First-principles data

Task: estimate the r2SCAN+rVV10 result for SrZnGe2 (Cmcm).
Answer: formation energy -0.47 eV atom⁻¹

Task: estimate the r2SCAN+U result for Rb2CeMnO4 (P2/m).
Answer: magnetic moment per atom 0.00 μ_B/atom